| Crystal | System | Method | Remark | Result |
|---|---|---|---|---|
| MnP-type NiSi(010) / CsCl-type IrAl(110) junction | bottom-up sequence, lattice matching 4:9 (surface cells), largest strain 1.9%, in-plane rotation of close-packed rows 9° per successive crystal | r2SCAN meta-GGA | an idealized interface | net Bader charge per area of the lower NiSi 0.1 e/nm²; net Bader charge per area of the upper IrAl -0.1 e/nm² |
| the MnP-type NiSi(010) / C11b WSi2(110) junction | listed from the bottom up, matched at 5:8 surface cells, strained by up to 2.2%, each crystal's close-packed rows turned from the last one's by 2° | r2SCAN meta-GGA | an idealized interface | net Bader charge per area of the lower NiSi -1.3 e/nm²; net Bader charge per area of the upper WSi2 1.3 e/nm² |